First-principles data

r²SCAN predicts that Zn₂Mn (No. 227) has a bulk modulus of 96 GPa.

r²SCAN gives Tc₄Li₂O₉ (No. 165) a bulk modulus of 122 GPa.